Simulation summary

crystal, symmetry, system, theory, remark, result, expt.
Y3CuZn2, P-3m1, -, r2SCAN+SOC, -, volume 22.0 Å³/atom, -
Li3BrI2, #139, -, DFT-PBEsol, -, volume 24.0 Å³/atom, -
cesium barium chloride (CsBaCl3), #127, -, PBEsol+D3, -, highest zone-centre vibration of the computed cell 228.7 cm⁻¹, -
CsRbHCl, R3m, +1.6% biaxial strain in the (0001) plane, PET-OMat-S (machine-learned potential), without LO-TO splitting, highest zone-center phonon frequency 492 cm-1, -
CuGaSSe, #24, -, DFT-PBEsol, -, volume 19.8 Å³/atom, -
tin selenide (Sn2Se), #194, -, r2SCAN+SOC, -, density of states within about 0.2 eV of the Fermi level 0.422 states/eV per atom, -
ScSn3C3N, #6, -, DFT-HSE06, -, theoretical smallest direct gap 2.349 eV, -
strontium oxide (SrO2), #71, uniaxially strained by -2% along [100], DFT-HSE06, -, lattice constant a 4.124 Å; lattice constant b 4.503 Å; lattice constant c 4.923 Å; density 4.345 g/cm³; mean distance to the nearest neighbour 1.837 Å; shortest distance from O to its first shell of neighbours 1.477 Å, "unstrained SrO2 (tetragonal, I4/mmm): density = 4.71 g/cm³ (X-ray density)"
SrZnAg, P-6m2, -, optB88-vdW, -, formation energy -0.35 eV/atom, -
sodium lithium tin oxide (NaLiSnO3), #5, -, HISS, doubtful: it includes the strain energy of another functional's geometry, energy of mixing from Na2SnO3 and Li2SnO3 in the C2/c structure 44.80 meV/atom, -
InAlPAs, #160, (0001) plane strained biaxially by +3%, DFT-r2SCAN, -, strain normal to the (0001) plane -1.502 %, -
ZnCd2C3N6, #12, -, r2SCAN+D3(BJ)-ATM, -, static dielectric constant 12.8, -
Li2Cu, I4/mmm, -, r2SCAN+D3(BJ), -, density of states within about 0.2 eV of the Fermi level 0.345 states/eV per atom; mean Fermi velocity 7.462 10⁵ m/s, -
LaRuSn intermetallic, #129, -, DFT-HSE06, -, volume 25.1 Å³/atom, -
NbWAl intermetallic, #74, -, DFT-r2SCAN, -, lattice constant a 5.161 Å; lattice constant b 5.175 Å; lattice constant c 7.428 Å; density 10.17 g/cm³; mean distance to the nearest neighbour 2.733 Å, -
CaScPt2, Amm2, -, DFT-r2SCAN, -, volume 20.4 Å³/atom, -
TaVCN, #44, -, DFT-PBEsol, -, Poisson's ratio (Hill average) 0.229; longitudinal speed of sound in a polycrystal 7.498 km/s; transverse speed of sound in a polycrystal 4.447 km/s; elastic Debye temperature 684.4 K, -
Sr2ZnAl intermetallic, #160, -, DFT-PBEsol, -, phonon-limited resistivity at 300 K 41.0 μΩ cm, -
ZnSnSeO6, #149, -, DFT (LDA), -, mean electron effective mass 0.23 m_e, -
iridium germanide (Ir3Ge), #140, -, PET-MAD-S 1.6 (machine-learned potential), -, volume 14.2 Å³/atom, -
In2Al2N3As, #6, -, BLYP, -, volume 16.8 Å³/atom, -
Li2ZnSnSeTe3, #8, -, DFT-HSE06, -, formation energy -0.73 eV/atom, -
calcium gold zinc silicide (CaAuZn2Si), #107, -, HISS, -, volume 19.0 Å³/atom, -
magnesium mercury oxide (Mg5HgO6), #10, -, PET-OMat-S (machine-learned potential), -, shear modulus (Hill average) 71.34 GPa; Young's modulus (Hill average) 183.1 GPa; Poisson's ratio (Hill average) 0.283; longitudinal speed of sound in a polycrystal 6.580 km/s; transverse speed of sound in a polycrystal 3.620 km/s; elastic Debye temperature 546.4 K, -